Computed values

When a two-dimensional crystal of ordered W0.5Mo0.5S1.25Se0.75 (uniaxially strained in-plane by +3.6%, normal to a shortest lattice vector, remaining dimensions unchanged) is calculated with optB88-vdW (remark: doubtful), the electron affinity is 4.05 eV.
When a two-dimensional crystal of MoO3 (molybdic oxide) (in-plane strain: -0.75%, biaxial) is calculated with PBEsol, the electron affinity is 6.91 eV.
We ran PBEsol on a two-dimensional crystal of Pb3SO6 and found that its electron affinity is 3.30 eV.
We ran LDA on a sheet of AuCl (on the lattice of AuBr) and found that its electron affinity is 3.65 eV.
When a two-dimensional crystal of ordered ZrSe1.5S0.5 (in-plane strain: +3%, biaxial) is calculated with PBEsol (remark: doubtful), the electron affinity is 5.20 eV.
We ran PBEsol on a two-dimensional crystal of HfS2 (hafnium disulphide) and found that its electron affinity is 5.27 eV.
When a two-dimensional crystal of Bi3SbTe6 (in-plane strain: +0.8%, biaxial) is calculated with HSE06@PBE, the electron affinity is 4.37 eV.
When a two-dimensional crystal of ordered W0.5Mo0.5S2 is calculated with HSEsol (remark: doubtful: the step to a band edge, which was taken from another method's bands, may not hold here), the electron affinity is 5.83 eV.
When a two-dimensional crystal of ZrS2 (zirconium(IV) sulfide) (in-plane strain: +1.5%, biaxial) is calculated with LDA, the electron affinity is 5.46 eV.
We ran r2SCAN on a sheet of MgCdCl4 (+4% uniaxial strain in its plane, at right angles to a shortest lattice vector, other dimensions held) and found that its electron affinity is 3.34 eV.
When a sheet of Hf2ZrSnS8 is calculated with PBEsol, the electron affinity is 5.61 eV.
When a two-dimensional crystal of ordered BiAsSe0.5TeS1.5 is calculated with PBE+D4, the electron affinity is 4.53 eV.
When a two-dimensional crystal of HfW2S3Se3 (in-plane strain: +1%, biaxial) is calculated with HSE06@PBE, the electron affinity is 5.12 eV.
We ran r2SCAN on a two-dimensional crystal of Cr4S3OBr4 (remark: doubtful) and found that its electron affinity is 5.29 eV.
We ran PBEsol on a two-dimensional crystal of ordered W0.5Mo0.5Se2 and found that its electron affinity is 3.70 eV.
We ran HSE06 on a two-dimensional crystal of TiHf2S6 and found that its electron affinity is 5.27 eV.
When a two-dimensional crystal of ordered W0.25Mo0.75S0.25Se1.75 (in-plane strain: +2%, biaxial) is calculated with WC (remark: doubtful), the electron affinity is 4.29 eV.
We ran PBE on a two-dimensional crystal of VS2 (vanadium disulfide) (uniaxially strained by +1.5% along a shortest lattice vector, transverse dimensions unchanged) and found that its electron affinity is 5.81 eV.
We ran HSE06 on a two-dimensional crystal of SnSe2 (tin(IV) selenide) and found that its electron affinity is 5.18 eV.
We ran PBEsol on a two-dimensional crystal of WSTe (in-plane strain: +0.5%, biaxial) (remark: doubtful) and found that its electron affinity is 3.09 eV.
We ran revPBE on a two-dimensional crystal of HAlO2 (+1.2% in-plane uniaxial strain perpendicular to the shortest lattice vector) and found that its electron affinity is 1.08 eV.
We ran revPBE on a two-dimensional crystal of Sn3Se5S (in-plane strain: +3%, biaxial) (remark: doubtful) and found that its electron affinity is 5.34 eV.
We ran HSE06 on a two-dimensional crystal of ZrSnS4 (+2% in-plane uniaxial strain perpendicular to the shortest lattice vector) and found that its electron affinity is 6.15 eV.
When a two-dimensional crystal of ordered PbSnI3.5Br0.5 is calculated with LDA (remark: doubtful), the electron affinity is 4.42 eV.